DFT results

According to LAK on r2SCAN geometries, a Ga atom (neighbours O at 1.89, 1.95, 1.95, 1.95 and 2.01 Å; nearest metal Ga at 3.10 Å; 2.7 Å from the defect) at interstitial H (charge 0; as H on metal; nearest metals Zn at 1.8 Å, Ga at 2.6 Å, Ga at 2.7 Å, Ga at 2.8 Å and Ga at 2.9 Å) in amorphous Ga-Zn mixed oxide with a molar Ga-to-Zn ratio of 1:1 (remark: a learned potential made the glass; the isotropic part lacks core polarization; this form is never the stable one in HSE06) has an isotropic component of the ⁶⁹Ga hyperfine coupling tensor of -17.5 MHz, a ⁶⁹Ga hyperfine tensor principal component with the smallest absolute value of -16.9 MHz, a principal ⁶⁹Ga hyperfine coupling constant of intermediate magnitude of -17.5 MHz and a principal ⁶⁹Ga hyperfine coupling constant of largest magnitude of -18.1 MHz.